[MACE-MPA-0 (machine-learned potential)] γ-titanium monoaluminide, (100) in-plane biaxial strain of +2.4%: lowest Γ-point phonon frequency excluding acoustic modes (imaginary reported as negative) = 205.6 cm-1
[SevenNet-l3i5 (machine-learned potential)] Mo6NiS8 [R-3]: lowest Γ-point phonon frequency excluding acoustic modes (imaginary reported as negative) = -110.6 cm-1
[r2SCAN] HfTiN2 [P4/mmm], +1.6% uniaxial strain along [110]: lowest Γ-point phonon frequency excluding acoustic modes (imaginary reported as negative) = 197.2 cm-1
[r2SCAN] Ba2LaSbO6 [R-3], +1% biaxial strain in the (0001) plane: lowest Γ-point phonon frequency excluding acoustic modes (imaginary reported as negative) = 56.32 cm-1
[PET-OMat-S (machine-learned potential)] RuNiCuAl3 [#38]: lowest Γ-point phonon frequency excluding acoustic modes (imaginary reported as negative) = 98.98 cm-1
[PET-MAD-S 1.6 (machine-learned potential)] ZrTiN2 [#123], +3% uniaxial deformation along [001], cell otherwise fixed: lowest Γ-point phonon frequency excluding acoustic modes (imaginary reported as negative) = 167.7 cm-1
[PBEsol] MgHgZn2O4 [#156]: lowest Γ-point phonon frequency excluding acoustic modes (imaginary reported as negative) = -36.90 cm-1
[CHGNet 0.3.0 (machine-learned potential)] zirconium orthogermanate [#13]: lowest Γ-point phonon frequency excluding acoustic modes (imaginary reported as negative) = 111.0 cm-1
[PBE] magnesium monosulfide [#186]: lowest Γ-point phonon frequency excluding acoustic modes (imaginary reported as negative) = 45.24 cm-1, mean electronic dielectric constant ε∞ = 4.021, orientationally averaged refractive index in the long-wavelength limit = 2.005, refractive index difference ne − no = 0.007 [measured: MgS (Fm-3m): refractive index 2.271 (at 589 nm, 298 K); MgS (rock salt, Fm-3m): electronic permittivity 5.1]
[PBEsol] Zn2AsI [#160]: lowest Γ-point phonon frequency excluding acoustic modes (imaginary reported as negative) = 37.87 cm-1
[PBEsol] Hf2GeO6 [#71]: lowest Γ-point phonon frequency excluding acoustic modes (imaginary reported as negative) = -290.4 cm-1
[Stillinger-Weber (force field)] CdHgSSe [#160], -1.5% uniaxial deformation along [0001], cell otherwise fixed: lowest Γ-point phonon frequency excluding acoustic modes (imaginary reported as negative) = 65.18 cm-1
[MACE-MPA-0 (machine-learned potential)] Cd4Be2S3Se3 [#156]: lowest Γ-point phonon frequency excluding acoustic modes (imaginary reported as negative) = 26.51 cm-1
[PBEsol] WMo [#65]: lowest Γ-point phonon frequency excluding acoustic modes (imaginary reported as negative) = 144.5 cm-1
[PET-MAD-S 1.6 (machine-learned potential)] CdI2-type palladium ditelluride, at 6 gigapascals: lowest Γ-point phonon frequency excluding acoustic modes (imaginary reported as negative) = 79.56 cm-1
[r²SCAN+rVV10] Cd2SeTe [#160], (0001) in-plane biaxial strain of -2%: lowest Γ-point phonon frequency excluding acoustic modes (imaginary reported as negative) = 26.58 cm-1
[r2SCAN] cubic Cs3AlF6 [Fm-3m]: lowest Γ-point phonon frequency excluding acoustic modes (imaginary reported as negative) = -31.82 cm-1, mean electronic dielectric constant ε∞ = 2.209, orientationally averaged refractive index in the long-wavelength limit = 1.486, refractive index difference ne − no = 0.000
[PET-OMat-S+D3(BJ) (machine-learned potential)] AlB3N3P [#25]: lowest Γ-point phonon frequency excluding acoustic modes (imaginary reported as negative) = -63.84 cm-1
[r2SCAN] HfZr [#187]: lowest Γ-point phonon frequency excluding acoustic modes (imaginary reported as negative) = 93.35 cm-1
[PBEsol] Ti2CO2 [#119], uniaxial strain ε = +3% along [100]: lowest Γ-point phonon frequency excluding acoustic modes (imaginary reported as negative) = 156.0 cm-1
[PBE] SiGe7 [#38]: lowest Γ-point phonon frequency excluding acoustic modes (imaginary reported as negative) = 59.00 cm-1
[revPBE] PtAu [P-6m2], +2.25% biaxial strain in the (0001) plane, other dimensions held: lowest Γ-point phonon frequency excluding acoustic modes (imaginary reported as negative) = 36.35 cm-1
[RPBE] GaSb [I-4m2]: lowest Γ-point phonon frequency excluding acoustic modes (imaginary reported as negative) = 43.27 cm-1
[MACE-MPA-0 (machine-learned potential)] MoPt [#123]: lowest Γ-point phonon frequency excluding acoustic modes (imaginary reported as negative) = 117.2 cm-1
[PBE] Al5PAs4 [#82], (001) in-plane biaxial strain of -4.5%: lowest Γ-point phonon frequency excluding acoustic modes (imaginary reported as negative) = 111.2 cm-1
[PBEsol] GaAlP2 [P3m1]: lowest Γ-point phonon frequency excluding acoustic modes (imaginary reported as negative) = 86.72 cm-1
[SevenNet-l3i5 (machine-learned potential)] In2Ga3N5 [#5]: lowest Γ-point phonon frequency excluding acoustic modes (imaginary reported as negative) = 128.6 cm-1
[PBEsol] BaLuO2I [Cmcm], on the lattice of BaBiO2I: lowest Γ-point phonon frequency excluding acoustic modes (imaginary reported as negative) = 29.54 cm-1
[AM05] Ba2ScTaO6 [#123]: lowest Γ-point phonon frequency excluding acoustic modes (imaginary reported as negative) = -93.09 cm-1
[WC] orthorhombic iron diselenide, (010) in-plane biaxial strain of +2%: lowest Γ-point phonon frequency excluding acoustic modes (imaginary reported as negative) = 146.0 cm-1
[SevenNet-0+D3(BJ) (machine-learned potential)] LaY2LuO6 [#156]: lowest Γ-point phonon frequency excluding acoustic modes (imaginary reported as negative) = 65.64 cm-1
[PET-OMat-S (machine-learned potential)] TaNbC2 [#187]: lowest Γ-point phonon frequency excluding acoustic modes (imaginary reported as negative) = 123.9 cm-1